{"formula": "GaSb (F-43m) with Te on 1.56% of the Sb sites (2.7×10²⁰ cm⁻³)", "case": "periodic array of neutral dopants, at the undoped r2SCAN+rVV10 lattice, site symmetry -43m", "xc": "r²SCAN", "remark": "not checked against measurements", "mean nearest-neighbor distance of Te [Å]": 2.744, "displacement of Te from the lattice site [Å]": 0.00, "mean nearest-neighbor distance of the replaced atom in the undoped host [Å]": 2.643}